Simulation summary

Crystal & Space group & Case & Theory & Remark & Result \\
\hline
NbN & P-6m2 & Pt migration by the vacancy mechanism, on N's site, paired with a vacancy of N & PBEsol on r²SCAN geometries & the same calculation in r2SCAN missed its lab check & diffusion activation energy at constant vacancy concentration 2.55 eV \\
the aqueous cleavage of the Si-O bond of SiH(SiH3)2-OH (a cluster model of silicon) by OH⁻ & - & 3 further explicit waters, etchant at 1 mol/L, associative path & ωB97M-V/C-PCM//B3LYP-D4 & this method missed its lab check; the change with temperature is unreliable & log10 of the per-bond transition state theory rate in s⁻¹ at 80 °C in 1 M etchant 5.2 \\
monoclinic hafnia & P2_1/c & N-Ti pair (N_i–Ti_Hf), charge 0, spin 1/2, about C1 symmetry & DD-PBE0 on HSE06 geometries & this charge is never the stable one & total spin population on the Hf atoms 0.03 electrons; total spin population on the N atoms 0.55 electrons; total spin population on the O atoms 0.46 electrons; total spin population on the Ti atoms -0.04 electrons \\
the reaction Al(CH3CH(CH2)CH3)3* → Al(CH3CH(CH2)CH3)2* + CH3CH(CH2)CH3* on Al-terminated θ-CuAl2(001) precovered with 5.5 I per nm² & - & 1.83 nm² cell & harmonic transition-state theory on optB88-vdW//rev-vdW-DF2 & the same calculation in rev-vdW-DF2 missed its lab check on clean surfaces' barriers; it may split as it lands; the surface itself rearranges; the layer rearranges into a higher form than its reference, and a lower one may exist; the search may have missed a lower arrangement of the layer; only an estimate, as no saddle converged; may be too fast, as any rise to the separated fragments isn't counted & log₁₀ of the forward rate constant kf (s⁻¹) at 200 °C 1.7; log₁₀ of the forward rate constant kf (s⁻¹) at 300 °C 3.4; log₁₀ of the forward rate constant kf (s⁻¹) at 400 °C 4.6 \\
silicon–hydrogen bond cleavage by the HF2⁻ ion in water for silicon modeled as a Si(SiH3)3-H cluster & - & no further explicit waters, etchant at 1 mol/L, associative path & LC-ωPBE-D3(BJ)/SMD//B3LYP-D4 & this method missed its lab check; with so few waters the separated reactants lie too high, so the etchant seems too reactive & ΔG of the reactant complex vs. separated reactants (25 °C) 30.7 kJ/mol; G_rel of the 1st TS (forming Si–F bond, 25 °C, zero at separated reactants) 90.9 kJ/mol; Gibbs free energy change for forming the intermediate adduct from the separated reactants at 25 °C 65.6 kJ/mol; free energy of the second transition state (Si–H bond breaking and hydrogen transfer) with respect to the isolated reactants at 25 °C 83.4 kJ/mol; Gibbs free energy of the product complex relative to the separated reactants at 25 °C -29.6 kJ/mol \\
C-type yttria & - & H-H pair (H_i–H_i), charge +1, spin 1/2, about C1 symmetry, nucleus: O with 4 Y at 2.24 to 2.32 Å and 1 H at 2.54 Å, 2.54 Å from the atom with the most spin & r²SCAN on HSE06 geometries & this charge is never the stable one & ¹⁷O CQ -1.27 MHz; spin density integrated over the atom's Voronoi cell 0.056 electrons \\
fluorinated α-Al2O3(0001), with 10.2 F per nm² & - & reaction AlBr2* + F* + HBr(g) → AlBr3* + HF(g) at a top Al atom (originally bonded to 3 F and 3 O), in a rebuilt form of the surface, 1.37 nm² cell & rev-vdW-DF2//r²SCAN+rVV10 & not checked against measurements; a state may be metastable; the surface has many rebuilt forms, and lower ones may exist & reaction energy of the ligand's uptake 0.64 eV \\
amorphous 4:2:3 indium-gallium-zinc oxide & - & O atom (neighbours In at 2.09 Å (which has 5 O), In at 2.21 Å (6 O), In at 2.27 Å (6 O), In at 2.28 Å (6 O)), defect-free, quenched sample 5, 1 eV broadening, energy scale calibrated to ZnO's measured peak & LAK with a full core hole on r²SCAN geometries & not checked against measurements; a learned potential made the glass & absolute height of the 1st of 4 peaks in the oxygen K-edge absorption spectrum 0.74 Mb; X-ray absorption cross-section σ at the 2nd of 4 O K-edge peaks 0.72 Mb; O K-edge NEXAFS cross section at the 3rd of 4 maxima 0.77 Mb; O K-edge absorption cross section at the 4th of 4 peaks 0.35 Mb \\